Calculated properties

r2SCAN meta-GGA gives MgPd5Al4 (P4/mmm) (biaxially strained by -3% in the (100) plane) a density of states within about 0.2 eV of the Fermi level of 0.327 states/eV per atom and a mean in-plane stress, positive in tension of -4.166 GPa.
MACE-MPA-0 (machine-learned potential) predicts that Li3CeSb2 (P-3m1) (+1.2% shear strain between [11-20] and [1-100]) has an energy relative to the unstrained cell of 0.338 meV/atom and a shear stress of 0.406 GPa.
WC predicts that K5CuAs2 (R-3m) has a computed smallest direct gap of 0.731 eV.
HSE06 hybrid DFT predicts that ScCr2Ge2 (I4/mmm) (biaxially strained by -1.5% in the (001) plane) has a density of states within about 0.2 eV of the Fermi level of 0.246 states/eV per atom, a largest spin moment on one atom of 3.552 μB, an energy relative to the unstrained cell of 4.291 meV/atom and a mean in-plane stress, positive in tension of -2.715 GPa.
PBEsol+DMFT gives HfCrRuAl (F-43m) (biaxially strained by +2.4% in the (111) plane) a largest lasting moment of a d shell in the paramagnet of 3.162 μB and a largest instantaneous moment of a d shell of 3.445 μB.
HSE06 hybrid DFT predicts that Ga2Al2PAs3 (P3m1) (-1% uniaxial deformation along [0001]) has a volume of 22 Å³ per atom.
DFT (PBEsol) predicts that CuIn4 (I4_1/a) has a volume of 22 Å³ per atom.
MGGAC gives Ga4Al4As6BiSb (Pm) a computed smallest direct gap of 0.758 eV.